Simulation summary

Crystal	Symmetry	Functional	Calculated band-gap energy [eV]	lab value
Ag-Cu-Al compound AgCu2Al	Ama2	DFT (PBEsol)	0.00	-
GaSe	C2/m	r2SCAN+D3(BJ)	1.74	GaSe (phase not stated): band gap 2.05 eV (298 K)
strontium indium gallium selenide SrInGaSe4	I222	DFT-LDA	1.81	-
YPt4Ag	F-43m	HSE06 hybrid DFT	0.00	-